DFT results

diamond cubic Si, Fe$_{\mathrm{i}}$-H$_{\mathrm{i}}$, charge 0, spin 3/2, about Cs symmetry, nucleus: Si with 4 Si at 2.36 to 2.39 Å, 2.94 Å from the atom with the most spin by HSE06 hybrid DFT (remark: the isotropic part lacks core polarization) -> ²⁹Si A-tensor principal component of least magnitude -9.12 MHz, ²⁹Si principal hyperfine coupling constant (intermediate in magnitude) -10.3 MHz, ²⁹Si principal hyperfine coupling constant of largest magnitude -12.0 MHz